Simulation summary

We ran r2SCAN on substitutional Co on the Si sublattice at the Σ5 (210)/[001] STGB in fluorite NiSi₂ (substituting on the most compressed Si site, one solute atom per 1.30 nm²) (remark: not checked against measurements) and found that its solute binding energy relative to a substitutional site in bulk NiSi₂, negative if bound is 0.36 eV.

When B substituting for Si at the metastable form of the coincidence interface of Si-terminated NiSi2(111) with N-terminated TiN(111) (one solute atom per 0.88 nm², matched at 7:12 surface cells, rotated by 10.9°, TiN strained by -2.8% and -2.8%) is calculated with r2SCAN (remark: not checked against measurements; an idealized interface, with no sites tried inside the TiN; the clean interface may be only metastable; the solute relaxes over 1 Å off that site), the min E_seg vs. substitutional solute in bulk NiSi₂ (E_seg < 0: segregation favored) is -1.33 eV.